Calculated properties

RPBE on r2SCAN geometries run on HfB2 (space group P6/mmm), substitutional copper on the hafnium site (remark: not checked against measurements; may not be converged with the cell's size) finished: solution energy of Cu relative to bulk Cu and bulk Hf = 4.52 eV
a collision-limit estimate on ωB97M-V//PBE0-D3(BJ) with Lindemann falloff run on gas-phase reaction RuH2(PF3)4 → Ru(PF3)4 + H2 (remark: not checked against measurements) finished: log k upper limit (base 10, k in s⁻¹) at 300 °C and 100 Pa N2 = 1.4
harmonic transition-state theory on rev-vdW-DF2 run on CH3CHCHC* → CH2CHCHC* + H* on Ru(10-11) (remark: this method missed its lab check on barriers) finished: log10 of the rate constant of the forward reaction in s⁻¹ at 200 °C = 10.6, log10 of the rate constant of the forward reaction in s⁻¹ at 300 °C = 10.9, log10 of the rate constant of the forward reaction in s⁻¹ at 400 °C = 11.1, log10 of the reverse reaction rate per site in s⁻¹ at unit coverages and 300 °C = 5.2
HISS run on B4 ZnO, nitrogen in an interstitial position, spin magnetic moments of 1 and 2 μB in charge states +2 and +1, respectively, metastable in charge state +2 (remark: one charge is never the lowest (negative U); from an extrapolated curve; such values missed their lab check) finished: lattice relaxation energy in charge state +2, starting from the relaxed structure of charge state +1 = 1.36 eV, electron–phonon coupling strength (Huang–Rhys factor) in charge state +2, from the geometry of charge state +1 = 49
PBEsol run on Si vacancy on Si-terminated fluorite NiSi2(311), ideal surface with the energetically preferred termination (remark: not checked against measurements; which defect holds an off-stoichiometry is unsure; a lower form of the defect may exist; this ideal face wouldn't be stable in equilibrium) finished: effective formation energy for the stoichiometric composition of the bulk at 300 °C, relative to that bulk = 0.03 eV
r²SCAN run on Cl at the Σ11 (332)[1-10] symmetric tilt grain boundary in fcc Cu, substituting for Cu 1.1 Å from the boundary plane, one solute atom per 1.20 nm² (remark: this method missed its lab check) finished: ΔE_seg (bulk Cu substitutional reference, negative = exothermic segregation) = -0.94 eV
r2SCAN with a full core hole run on amorphous In-Ga-Zn-O (In:Ga:Zn = 4:2:3), O atom (neighbours Zn at 1.90 Å (which has 4 O), Zn at 1.92 Å (4 O), Zn at 2.00 Å (4 O), Zn at 2.01 Å (5 O)), defect-free quenched configuration #1, spectral broadening 1 eV, measured ZnO peak used as the energy calibration standard (remark: such values missed their lab check; a learned potential made the glass) finished: O K-edge onset energy (σ = 0.25 Mb) = 532.45 eV, spectral centroid E_c of the oxygen K-edge absorption in the range 528 to 548 eV = 538.87 eV, O K-edge XAS peak position (1st of 3 peaks) = 534.6 eV, O K-edge absorption peak energy (2nd of 3 peaks) = 535.8 eV, O K-edge absorption peak energy (3rd of 3 peaks) = 543.7 eV
rev-vdW-DF2//r2SCAN+rVV10 run on non-crystalline SiO2 with 4.1 surface OH groups per square nanometer, reaction O-H* + ZrCp(NMe2)3 → O-Zr(C5H5)(NMe2)2* + HNMe2 (with further changes of bonds; ZrCp(NMe2)3 = (cyclopentadienyl)tris(dimethylamido)zirconium), in-plane cell area 1.45 nm² (remark: not checked against measurements; one patch of a glass that a learned potential made; the gaseous product is hardly bound there; the slab has a lower form) finished: reaction energy with the products still adsorbed, referenced to the separated reactants = -1.84 eV
PBEsol ΔSCF on r2SCAN+rVV10 geometries run on bare (001) surface of C54-TiSi2, F atom (bonded to Mo) of intact adsorbed MoF6, surface concentration Γ = 0.64 nm⁻² (remark: not checked against measurements; the thin slab distorts; the surface is metastable, as it has a lower form; partly dissociated, with a bond stretched by over 18%; at best metastable, as a reacted form is lower; a bond of the surface opens) finished: F 1s core-electron binding energy shift (ΔCEBE) relative to F bound to Mo in an isolated MoF6 molecule once the adsorbate-free substrate's work function is added = -5.57 eV
LAK on r2SCAN geometries run on low-density a-InGaZnO4 (ρ = 4.75 g/cm³), O atom (bonded to 1 In, 1 Ga and 1 Zn; 3.51 Å from the defect) at interstitial H (charge +1; as a hydroxyl; nearest metals Zn at 2.6 Å, Zn at 2.6 Å and In at 3.1 Å) (remark: such values missed their lab check; a learned potential made the glass) finished: ¹⁷O quadrupole coupling constant (C_Q) = 4.41 MHz
harmonic transition-state theory on RPBE//rev-vdW-DF2 run on the reaction Mo(NH)(PF3)* → Mo(NH)* + PF3* on Mo/N-terminated β-Mo2N(001) (remark: the program warned about an electronic state; an earlier saddle may be higher; no saddle was found on the path; further bonds break past the saddle) finished: log10 of the reverse reaction rate per site in s⁻¹ at unit coverages and 300 °C = 9.4
optB88-vdW//rev-vdW-DF2 run on CCCHCHCHCC adsorbate on Mo(110) (remark: the same calculation in rev-vdW-DF2 missed its lab check) finished: formation energy referenced to gas-phase CH4 and H2 = 6.00 eV